Crystal & Symmetry & Case & Method & Result & lab value \\
\hline
K2NiO3 & C2/c & - & r²SCAN & ΔE_f -1.26 eV per atom & - \\
In2 Se5 Tl4 & P31m & (11-22)-oriented surface & r2SCAN+rVV10 & surface energy 0.38 J m-2 & - \\
Mo2 Rh1 Te4 & P-1 & - & r2SCAN+rVV10 & ΔE_f -0.33 eV per atom & - \\
Cu2SnPS4F & P21 & - & r2SCAN+rVV10 & crystallographic density D_x 4.21 g/cc; decomposition energy ΔE_d (compound minus competing phases) 48 meV/atom; crystal binding energy relative to isolated atoms 3.86 eV per atom & - \\
O6 Sn1 Ti2 & P42/mnm & - & r2SCAN+U+rVV10 & crystallographic density D_x 5.24 g/cc & - \\
Cr2 Cu1 Mn2 S8 V1 & Imm2 & - & r²SCAN & crystallographic density D_x 3.87 g/cc; decomposition energy ΔE_d (compound minus competing phases) 60 meV/atom; crystal binding energy relative to isolated atoms 4.21 eV per atom; density of states at the Fermi level 0.28 per eV per atom & - \\
Be1 Fe1 Ir2 & Fm-3m & (211)-oriented surface & r²SCAN & work function 4.79 eV & - \\
Fe4Ru3Pd & P-6m2 & - & r²SCAN & B_0 196 GPa & - \\
Mg9Sb4As2 & C2/m & - & HSE06+D3 & ΔE_f -0.52 eV per atom & - \\
Be2 Fe1 Si1 & Fm-3m & - & r²SCAN & crystallographic density D_x 4.42 g/cc; crystal binding energy relative to isolated atoms 4.08 eV per atom; density of states at the Fermi level 0.469 per eV per atom & - \\
Ni2 S1 Se1 & Pmma & - & r2SCAN+rVV10 & ΔE_f -0.42 eV per atom & - \\
B3 N1 O6 & C2 & start: HSE06 & GW (G₀W₀@HSE06) & calculated E_g 6.70 eV & - \\
HfTiSe3 & C2/m & - & r2SCAN+rVV10 & crystallographic density D_x 6.93 g/cc; decomposition energy ΔE_d (compound minus competing phases) 13 meV/atom; crystal binding energy relative to isolated atoms 5.38 eV per atom; density of states at the Fermi level 0.25 per eV per atom & - \\
Cu1 V1 & P4/nmm & - & r²SCAN & maximum atomic magnetic moment μ_max 1.36 μ_B; net magnetization 0.00 T; Fermi-level spin polarization magnitude 0.00 %; ferromagnetic stabilization energy relative to the lowest competing magnetic order -59 meV per magnetic atom & - \\
B2O3 & Cmc21 & - & r²SCAN & ΔE_f -2.51 eV per atom & B2O3 (phase not stated): formation enthalpy = -1273.5 kJ/mol (298.15 K) \\
Hg1 P2 & P-3m1 & - & HSE06 & calculated direct band gap 0.52 eV & - \\